| crystal | space group | system | theory | remark | result |
|---|---|---|---|---|---|
| LiTaIrAl | F-43m, #216 | +4.5% biaxial strain in the (001) plane | PBEsol | - | strain-induced change in total energy 46.47 meV per atom; ⟨σ_∥⟩ (tension positive) 11.38 GPa |
| LiHgBiF6 | P3, #143 | +1% uniaxial strain along [0001], other dimensions held | PBEsol | - | strain-induced change in total energy 0.473 meV per atom; applied uniaxial stress (σ > 0 for tension) 1.200 GPa |
| ordered Ga0.5Al0.5P0.5As0.5 | R3m, #160 | -3% uniaxial strain along [0001] | r²SCAN | - | strain-induced change in total energy 9.683 meV per atom; applied uniaxial stress (σ > 0 for tension) -4.737 GPa |
| 2H-YCuO2 | P6_3/mmc, #194 | +1.6% uniaxial strain along [0001], other dimensions held | PBEsol | - | strain-induced change in total energy 3.388 meV per atom; applied uniaxial stress (σ > 0 for tension) 4.464 GPa |
| γ-silicon nitride | - | +1.5% uniaxial strain along [111] | r²SCAN | - | strain-induced change in total energy 4.353 meV per atom; applied uniaxial stress (σ > 0 for tension) 11.49 GPa |
| Cu2CdSnSeTe3 | Cm, #8 | -1.5% uniaxial strain along [010] | MACE-MPA-0 (machine-learned potential) | - | strain-induced change in total energy 1.037 meV per atom; applied uniaxial stress (σ > 0 for tension) -0.741 GPa |
| HfTi2SiC4 | P3m1 | -0.8% biaxial strain in the (0001) plane | LDA | - | strain-induced change in total energy 1.383 meV per atom; ⟨σ_∥⟩ (tension positive) -1.971 GPa |
| Hg4CdSe2Te3 | Imm2 | -0.5% biaxial strain in the (010) plane | HSE06 | - | strain-induced change in total energy 0.401 meV per atom; ⟨σ_∥⟩ (tension positive) -0.384 GPa |
| Ga2SSe2 | Imm2, #44 | +2% biaxial strain in the (001) plane, other dimensions held | PBEsol | - | strain-induced change in total energy 4.455 meV per atom; ⟨σ_∥⟩ (tension positive) 1.665 GPa |
| InFeB2O6 | R-3, #148 | -1% uniaxial strain along [11-20] | MACE-MPA-0 (machine-learned potential) | not the ground state | strain-induced change in total energy 0.774 meV per atom; applied uniaxial stress (σ > 0 for tension) -2.469 GPa |
| rhombohedral graphite (C) | R-3m | -2% uniaxial strain along [11-20] | LDA | - | strain-induced change in total energy 12.22 meV per atom; applied uniaxial stress (σ > 0 for tension) -22.27 GPa |
| Li2GeSe2Te | Imm2, #44 | +1.5% biaxial strain in the (001) plane | r²SCAN | - | strain-induced change in total energy 1.607 meV per atom; ⟨σ_∥⟩ (tension positive) 0.657 GPa |
| RbMgTlF4 | I4mm, #107 | +2.4% biaxial strain in the (001) plane | PET-OMat-S (machine-learned potential) | - | strain-induced change in total energy 4.661 meV per atom; ⟨σ_∥⟩ (tension positive) 1.742 GPa |
| InMoO4F | C2/m | -3% uniaxial strain along [001] | r²SCAN+rVV10 | doubtful: it relaxed to a cell whose proportions differ from the given one's by over 8% | strain-induced change in total energy 0.508 meV per atom; applied uniaxial stress (σ > 0 for tension) -0.377 GPa |
| MgGa2Se3Te | P1, #1 | +1.5% uniaxial strain along [010] | LDA | - | strain-induced change in total energy 0.580 meV per atom; applied uniaxial stress (σ > 0 for tension) 0.491 GPa |
| Cs2AgCl7 | I4/mmm, #139 | +2.4% uniaxial strain along [001] | MACE-MPA-0 (machine-learned potential) | - | strain-induced change in total energy 2.330 meV per atom; applied uniaxial stress (σ > 0 for tension) 0.872 GPa |
| TiAu4 | I4/m, #87 | +0.8% biaxial strain in the (110) plane | EAM (force field) | - | strain-induced change in total energy 0.681 meV per atom; ⟨σ_∥⟩ (tension positive) 0.766 GPa |
| RhCu2Ga | P4/mmm, #123 | +2% uniaxial strain along [110] | SevenNet-0 (machine-learned potential) | - | strain-induced change in total energy 2.041 meV per atom; applied uniaxial stress (σ > 0 for tension) 2.410 GPa |
| Mg2Al2Te4Se | P-3m1 | +0.5% uniaxial strain along [1-100] | vdW-DF2 | - | strain-induced change in total energy 0.118 meV per atom; applied uniaxial stress (σ > 0 for tension) 0.235 GPa |
| Rb2In2PbSn | P4mm, #99 | +1.8% shear strain between [001] and [110] | OFR2 | - | strain-induced change in total energy 0.411 meV per atom; shearing stress (τ) 0.135 GPa |
| In4NSbPAs | Cm, #8 | +1.5% uniaxial strain along [010], other dimensions held | PET-OMat-S+D3(BJ) (machine-learned potential) | - | strain-induced change in total energy 1.422 meV per atom; applied uniaxial stress (σ > 0 for tension) 1.214 GPa |
| ordered BaZr0.5Ti0.5O3 | Fm-3m, #225 | +1.5% uniaxial strain along [111] | r²SCAN | - | strain-induced change in total energy 2.518 meV per atom; applied uniaxial stress (σ > 0 for tension) 3.899 GPa |
| MgZn2Se3 | I-4m2 | -2% biaxial strain in the (001) plane | PET-OMat-S (machine-learned potential) | - | strain-induced change in total energy 4.140 meV per atom; ⟨σ_∥⟩ (tension positive) -1.365 GPa |
| KTlCu4Nb2S8 | Pm | -2% biaxial strain in the (100) plane | r²SCAN | - | strain-induced change in total energy 2.936 meV per atom; ⟨σ_∥⟩ (tension positive) -1.060 GPa |
| Ga2AlBP4 | Amm2 | -3% uniaxial strain along [010] | LDA | - | strain-induced change in total energy 8.779 meV per atom; applied uniaxial stress (σ > 0 for tension) -5.310 GPa |
| PbSnS2 | R-3m, #166 | +1% biaxial strain in the (0001) plane | CHGNet 0.3.0 (machine-learned potential) | - | strain-induced change in total energy 0.318 meV per atom; ⟨σ_∥⟩ (tension positive) 0.204 GPa |
| ordered Sc0.5Al0.5N | P4/mmm, #123 | +3.6% biaxial strain in the (001) plane | WC | - | strain-induced change in total energy 31.43 meV per atom; ⟨σ_∥⟩ (tension positive) 13.06 GPa |
| rock-salt GaN | Fm-3m | +1% uniaxial strain along [001] | PBEsol | - | strain-induced change in total energy 0.602 meV per atom; applied uniaxial stress (σ > 0 for tension) 2.401 GPa |
| BaAg2GeSSe3 | P1 | +1% uniaxial strain along [100] | PBEsol | - | strain-induced change in total energy 0.307 meV per atom; applied uniaxial stress (σ > 0 for tension) 0.388 GPa |
| Sb4Se4TeS | P2/m | -1.5% biaxial strain in the (001) plane | rev-vdW-DF2 | - | strain-induced change in total energy 3.333 meV per atom; ⟨σ_∥⟩ (tension positive) -1.260 GPa |
| ordered SrLuCuSe1.5S1.5 | Cm, #8 | +3% uniaxial strain along [010], other dimensions held | PET-MAD-S 1.6 (machine-learned potential) | - | strain-induced change in total energy 7.861 meV per atom; applied uniaxial stress (σ > 0 for tension) 3.667 GPa |
| Zr2N2Te | P6_3/mmc, #194 | +2% biaxial strain in the (0001) plane, other dimensions held | PET-MAD-S 1.6 (machine-learned potential) | - | strain-induced change in total energy 12.93 meV per atom; ⟨σ_∥⟩ (tension positive) 5.932 GPa |